Calculated properties

formula  symmetry  case  method  calculated band gap [eV]  experimental value
GaIn₃Se₄  Pm  2D slab, 1 layer  r2SCAN+D3(BJ)  2.00  -
MgCdSSe  P3m1  -  HSEsol  2.33  -
GeO₈SiSn₂  P1̄  -  r2SCAN+D3(BJ)  2.50  -
(001)-oriented Hg₂Mg surface  C2/m  6.8 Å film  r2SCAN meta-GGA  0.00  bulk Hg2Mg (tI6 (MoSi2), I4/mmm): band gap 0 eV (a metal, no gap)
ZrTaS4  P2/m  -  PBE+D3(BJ)  0.00  -
Br₂Cs₂I₄PbSn  Pmmm  -  HSE03  0.83  -
Sb₄Se₃Te₃  P2/m  -  PBE+D3(BJ)  0.00  Sb2Se1.5Te1.5 (alloy): optical gap 0.09 eV (optical properties)
Fe₂Ni  P3̄m1  -  DFT-LDA  0.00  -